First-principles data

- WSi$_3$C$_4$ (Cm): r2SCAN lattice constant a 10.59 Å, b lattice parameter 3.060 Å, lattice parameter c 5.522 Å, crystal density 5.933 g/cm³, nearest-neighbor distance averaged over all atoms 1.892 Å, cell angle beta (conventional cell) 98.68 °